Computed values

Mo substituting for Al at the Σ3 (112)[1-10] symmetric tilt grain boundary in CsCl-type RuAl, with 4.59 solute atoms per square nanometre | r2SCAN | nearest-neighbor Mo-Ru distance (shortest): 2.56 angstrom | nearest-neighbor Mo-Al distance (shortest): 3.00 angstrom | Bader partial charge on the Mo solute: 0.81 e | grain boundary expansion relative to the clean boundary, measured along the boundary normal: 0.10 angstrom
Mo at the (11-23)[1-100] symmetric tilt boundary in hexagonal close-packed Ru, substituted for Ru, areal solute concentration 1.21 atoms/nm² | r2SCAN | nearest-neighbor Mo-Ru distance (shortest): 2.65 angstrom | Bader partial charge on the Mo solute: 0.82 e | grain boundary expansion relative to the clean boundary, measured along the boundary normal: 0.01 angstrom